Calculated properties

When orthorhombic Pb2OClF(001) deposited on rhombohedral Al2O3(01-12) is calculated with r2SCAN+rVV10, the ideal work of separation (W_sep) is 1.04 J/m2, the minimum interfacial distance is 1.78 angstrom and the dipole-induced potential shift at the interface is -0.493 eV.

We ran r2SCAN+rVV10 with HSE06 band edges on Pm-3m CsPbBr3(110) on P63/m Ba4Ta2O9(10-10) and found that its barrier height for holes going from the film to the substrate is 1.11 eV and its barrier height for electrons going from the substrate to the film is -3.47 eV.

When Fm-3m Al(111) on R-3m RbLuO2(10-14) is calculated with r2SCAN+rVV10 (remark: this method failed a lab check: work of separation), the ideal work of separation (W_sep) is 0.897 J/m2.

We ran r2SCAN+rVV10 with HSE06 band edges on a MoSe2/CdPSe3 van der Waals heterostructure and found that its barrier height for electrons going from the bottom layer to the top layer is 0.0330 eV.

We ran r2SCAN+rVV10 on CsCl-type NdZn(110) deposited on trigonal Ge2Sb2Te5(0001) (remark: this method failed a lab check: work of separation) and found that its ideal work of separation (W_sep) is 1.81 J/m2.

We ran r2SCAN+rVV10 with HSE06 band edges on fcc Cu(100) on top of cubic FeS2(100) (remark: this method failed a lab check: a barrier's change between two metals on one substrate) and found that its n-type barrier height is 0.416 eV and its p-type barrier height is 1.82 eV.

We ran r2SCAN+rVV10 on P63/mmc WS2(0001) on Pnma SrCaGe(001) and found that its ideal work of separation (W_sep) is 0.651 J/m2, its minimum interfacial distance is 2.91 angstrom and its dipole-induced potential shift at the interface is 1.72 eV.

When PrRu2Si2 (space group I4/mmm) is calculated with DFT (r2SCAN), the modulus of elasticity in shear is 86 GPa and the elastic modulus is 214 GPa.

When MoTeS on Mo0.25W0.75S2 is calculated with HSE06 with r2SCAN's spin-orbit shift, the calculated band gap Eg of the bottom layer is 2.05 eV and the calculated band gap Eg of the top layer is 1.49 eV.

We ran r2SCAN+rVV10 with HSE06 band edges on rhombohedral CaGa2As2(10-14) on top of rhombohedral AlF3(0001) and found that its barrier height for holes going from the film to the substrate is 8.43 eV and its barrier height for electrons going from the substrate to the film is -1.92 eV.

We ran r2SCAN+rVV10 with HSE06 band edges on hexagonal Mg(0001) on top of trigonal SrZn2P2(0001) (remark: this method failed a lab check: a barrier's change between two metals on one substrate) and found that its n-type barrier height is 0.822 eV and its p-type barrier height is 0.624 eV.

When hexagonal Ti2AlC(0001) deposited on trigonal Te(10-10) is calculated with r2SCAN+rVV10, the minimum interfacial distance is 2.59 angstrom and the dipole-induced potential shift at the interface is 0.207 eV.

When Hf3Ti on top of a-ZrO2 is calculated with DFT (r2SCAN) (remark: a learned potential made the glass; this method failed a lab check: effective work function on HfO₂), the effective metal work function is 3.74 eV.

When orthorhombic InS(100) deposited on InSe(0001) [P6_3/mmc] is calculated with r2SCAN+rVV10, the ideal work of separation (W_sep) is 0.115 J/m2, the minimum interfacial distance is 3.50 angstrom and the dipole-induced potential shift at the interface is -0.0288 eV.

When trigonal CaMg2As2(0001) on top of cubic Si(111), lattice match 2 is calculated with r2SCAN+rVV10 with HSE06 band edges, the barrier height for holes going from the film to the substrate is -0.239 eV and the barrier height for electrons going from the substrate to the film is 0.488 eV.

We ran r2SCAN+rVV10 on Cmcm Zr3AlN(021) on P-1 Mg2V2O7(001) (remark: this method failed a lab check: work of separation) and found that its ideal work of separation (W_sep) is 2.61 J/m2.